Computed values

BiGa2S4 (space group P4/nnc), (100) face, 2 S termination above BiGa2 by DFT-r2SCAN -> E − E_VBM of occupied surface states 0.28 eV, bulk CBM minus lowest unoccupied surface-state energy 0.46 eV, mean in-plane tensile surface stress 0.1 N/m
Mg3Ta2O8 (space group C2/c), (010) face, 2 Mg termination above 2 O by DFT-r2SCAN -> E − E_VBM of occupied surface states 0.37 eV, mean in-plane tensile surface stress 2.0 N/m
Ho3CuSiS7 (space group P63), (11-20) surface, ending in Ho (out of HoS) over Ho, S (out of HoS) and S by DFT-r2SCAN (remark: 4f levels left out) -> E − E_VBM of occupied surface states 0.14 eV, bulk CBM minus lowest unoccupied surface-state energy 0.52 eV, mean in-plane tensile surface stress 0.2 N/m
monoclinic lanthanum tantalate (space group P21/c), (012) face, O termination above 2 O by DFT-r2SCAN -> E − E_VBM of occupied surface states 0.29 eV, mean in-plane tensile surface stress 1.8 N/m
Co3(BO3)2 (cobalt orthoborate) (space group Pnnm), (001) face, Co termination above 2 O by r²SCAN+U -> E − E_VBM of occupied surface states 0.14 eV, bulk CBM minus lowest unoccupied surface-state energy 0.33 eV, mean in-plane tensile surface stress -0.7 N/m
Ba5(PO4)3F (space group P63/m), (0001) surface, ending in half a plane of Ba over 3 O by DFT-r2SCAN -> E − E_VBM of occupied surface states 0.17 eV, mean in-plane tensile surface stress 0.3 N/m
SrSiO3 (space group P-1), (100) surface, ending in O over O and Sr by DFT-r2SCAN -> E − E_VBM of occupied surface states 0.96 eV, bulk CBM minus lowest unoccupied surface-state energy 0.39 eV, mean in-plane tensile surface stress 0.8 N/m
MgMo2O5 (space group Cmcm), (001) surface, ending in O over Mo by r²SCAN+U -> E − E_VBM of occupied surface states 0.13 eV, mean in-plane tensile surface stress 0.1 N/m
Ba(NO3)Cl (space group Pnma), (101) surface, ending in 3 O over Ba by DFT-r2SCAN -> E − E_VBM of occupied surface states 0.45 eV, mean in-plane tensile surface stress 0.0 N/m
Y2Si4CN6 (space group P21/c), (011) surface, ending in Y (out of YN) over N (out of YN) and SiC by DFT-r2SCAN -> E − E_VBM of occupied surface states 0.86 eV, bulk CBM minus lowest unoccupied surface-state energy 0.94 eV, mean in-plane tensile surface stress -0.6 N/m
Ba4InNbO8 (space group Cmmm), (100) surface, ending in 2 O over Ba4InNbO4 by DFT-r2SCAN -> E − E_VBM of occupied surface states 0.51 eV, bulk CBM minus lowest unoccupied surface-state energy 1.20 eV, mean in-plane tensile surface stress 0.4 N/m
KHoW2O8 (potassium holmium double tungstate) (space group C2/c), (22-1) face, O termination above KWO by DFT-r2SCAN (remark: 4f levels left out) -> E − E_VBM of occupied surface states 0.22 eV, mean in-plane tensile surface stress 0.6 N/m
CdZn3O4 (space group Pmn21), (010) surface, ending in Zn2O2 over O by DFT-r2SCAN -> E − E_VBM of occupied surface states 0.39 eV, mean in-plane tensile surface stress -1.5 N/m
chalcopyrite silver aluminum sulfide (space group I-42d), (102) face, S termination above Ag2Al2S2 by DFT-r2SCAN -> E − E_VBM of occupied surface states 0.62 eV, mean in-plane tensile surface stress 0.2 N/m
ZnNi4O5 (space group Immm), (011) surface, ending in half a plane of Zn over O by r²SCAN+U -> E − E_VBM of occupied surface states 0.34 eV, bulk CBM minus lowest unoccupied surface-state energy 0.85 eV, mean in-plane tensile surface stress 1.1 N/m
Ca3(BO3)2 (calcium orthoborate) (space group R-3c), (01-12) face, O termination above Ca by DFT-r2SCAN -> E − E_VBM of occupied surface states 0.32 eV, bulk CBM minus lowest unoccupied surface-state energy 0.77 eV, mean in-plane tensile surface stress 0.8 N/m